Computed values

Crystal & Case & Theory & Remark & Result \\
\hline
Sn_2 on clean TiN(100) & lowest flat-lying form & r2SCAN+rVV10 & - & shortest intracluster Sn–Sn distance 2.98 Å; nearest-neighbour distance to surface N 2.21 Å; net Bader charge of the cluster -0.05 e; net Hirshfeld spin moment of the cluster 0.0 Bohr magnetons; adhesion energy relative to the free cluster frozen in its supported geometry (positive = bound) 4.01 eV \\
6-atom Sn cluster on the bare, p(2×2)-reconstructed Si(100) surface with buckled dimers & lowest heaped or upright form & r2SCAN+rVV10 & - & shortest intracluster Sn–Sn distance 2.82 Å; nearest-neighbour distance to surface Si 2.63 Å; net Hirshfeld spin moment of the cluster 0.0 Bohr magnetons; adhesion energy relative to the free cluster frozen in its supported geometry (positive = bound) 9.26 eV \\
Sn cluster (n = 4) deposited on α-cristobalite SiO2(101) with 4.9 Q³ (single) silanols per nm² & lowest heaped or upright form & r2SCAN+rVV10 & - & shortest intracluster Sn–Sn distance 2.79 Å; nearest-neighbour distance to surface O 2.40 Å; net Bader charge of the cluster 0.12 e; net Hirshfeld spin moment of the cluster 0.0 Bohr magnetons; adhesion energy relative to the free cluster frozen in its supported geometry (positive = bound) 0.80 eV \\
6-atom Sn cluster on hydroxylated α-Al2O3(0001), with 15.3 bridging OH per nm² & lowest flat-lying form & r2SCAN+rVV10 & the flat form isn't level & shortest intracluster Sn–Sn distance 2.85 Å; nearest-neighbour distance to surface O 2.46 Å; net Bader charge of the cluster 0.16 e; net Hirshfeld spin moment of the cluster 0.0 Bohr magnetons; adhesion energy relative to the free cluster frozen in its supported geometry (positive = bound) 2.23 eV \\
Sn_5 on clean MgO(100) & lowest flat-lying form & r2SCAN+rVV10 & the flat form isn't level & shortest intracluster Sn–Sn distance 2.70 Å; nearest-neighbour distance to surface O 2.32 Å; net Bader charge of the cluster -0.25 e; net Hirshfeld spin moment of the cluster 0.0 Bohr magnetons; adhesion energy relative to the free cluster frozen in its supported geometry (positive = bound) 2.73 eV \\
a 6-atom Sn cluster on Ru(0001) & lowest heaped or upright form & r2SCAN+rVV10 & - & shortest intracluster Sn–Sn distance 2.94 Å; nearest-neighbour distance to surface Ru 2.62 Å; net Bader charge of the cluster 1.28 e; net Hirshfeld spin moment of the cluster 0.0 Bohr magnetons; adhesion energy relative to the free cluster frozen in its supported geometry (positive = bound) 14.34 eV \\
2-atom tin cluster on the (100) surface of copper & lowest flat-lying form & r2SCAN+rVV10 & - & shortest intracluster Sn–Sn distance 2.93 Å; nearest-neighbour distance to surface Cu 2.58 Å; net Bader charge of the cluster 0.40 e; net Hirshfeld spin moment of the cluster 0.0 Bohr magnetons; adhesion energy relative to the free cluster frozen in its supported geometry (positive = bound) 5.73 eV \\
6-atom tin cluster on the (0001) surface of titanium & lowest flat-lying form & PBEsol & the program warned about an electronic state; the slab's magnetism may be an artefact & shortest intracluster Sn–Sn distance 2.90 Å; nearest-neighbour distance to surface Ti 2.66 Å; net Hirshfeld spin moment of the cluster 0.0 Bohr magnetons; adhesion energy relative to the free cluster frozen in its supported geometry (positive = bound) 17.02 eV \\
a 5-atom Sn cluster on monolayer MoS2 & lowest heaped or upright form & r2SCAN+rVV10 & - & shortest intracluster Sn–Sn distance 2.83 Å; nearest-neighbour distance to surface S 2.85 Å; net Bader charge of the cluster 0.32 e; net Hirshfeld spin moment of the cluster 0.0 Bohr magnetons; adhesion energy relative to the free cluster frozen in its supported geometry (positive = bound) 0.97 eV \\
Sn_2 on clean AlN(10-10) & lowest flat-lying form & r2SCAN+rVV10 & - & shortest intracluster Sn–Sn distance 2.92 Å; nearest-neighbour distance to surface N 2.26 Å; net Bader charge of the cluster 0.08 e; net Hirshfeld spin moment of the cluster 0.0 Bohr magnetons; adhesion energy relative to the free cluster frozen in its supported geometry (positive = bound) 3.83 eV \\
a 4-atom Sn cluster on Co(0001) & lowest flat-lying form & RPBE & - & shortest intracluster Sn–Sn distance 3.12 Å; nearest-neighbour distance to surface Co 2.58 Å; net Bader charge of the cluster 0.80 e; net Hirshfeld spin moment of the cluster 0.8 Bohr magnetons; adhesion energy relative to the free cluster frozen in its supported geometry (positive = bound) 7.69 eV \\